| Compound | Method | Remark | Result |
|---|---|---|---|
| a-Zr0.6Mg0.4O1.6/Si | r2SCAN | a learned potential made the glass; this method failed its lab check | insulator density 4.557 g/cm³; insulator's optical permittivity 3.911 |
| diamond-structured C(001)–Ag(001) interface | r²SCAN+rVV10 with HSE06 band edges | - | electron barrier 4.17 eV |
| Cmcm TiSi2(010) on C2/m As2Te3(201) | r²SCAN+rVV10 with HSE06 band edges | this method failed a lab check: a barrier's change between two metals on one substrate | electron barrier 0.38 eV; hole barrier 0.28 eV |
| hexagonal Hf(0001) grown on tetragonal PbTiO3(100) | r²SCAN+rVV10 | - | shortest distance across 2.06 Å; interface dipole 1.12 eV |
| orthorhombic PbO(100) with a rock-salt NaI(100) overlayer | r²SCAN+rVV10 with HSE06 band edges | - | valence offset (film less substrate) -0.57 eV; conduction offset (film less substrate) 1.00 eV |
| Ho on CdSe(000-1) | r²SCAN with HSE06 band edges | this method failed a lab check: a barrier's change between two contacts on one III–V crystal; this method failed a lab check: a barrier's change between two nitrides or other such compounds on Si or Ge; 4f levels left out | electron barrier -0.43 eV; hole barrier 1.84 eV |
| fcc Rh(111) grown on tetragonal InGaP2(100) [zincblende (110)] | r²SCAN+rVV10 | - | shortest distance across 2.19 Å; interface dipole 0.84 eV |
| orthorhombic In4Se3(010) grown on tetragonal Cu2ZnSiTe4(001) | r²SCAN+rVV10 | - | work of separation 0.35 J/m²; shortest distance across 2.57 Å; interface dipole -0.03 eV |